Calculated properties

| formula | case | theory | remark | Fermi-referenced Rh 3d5/2 XPS binding energy calibrated to a single measured peak [eV] | Rh 3d5/2 chemical shift referenced to the substrate's own Rh 3d5/2 line [eV] |
|---|---|---|---|---|---|
| clean Rh(111) surface | surface Rh atom (bonded to 9 Rh, and to Al of the adsorbate; level with the adsorbate-free surface's top heavy atom) beside intact adsorbed AlHMe2, surface coverage 1.01 nm⁻² | PBEsol ΔSCF on r2SCAN+rVV10 geometries | its lab check passed, but had no case like this; at best metastable, as a reacted form is lower | 306.79 | -0.43 |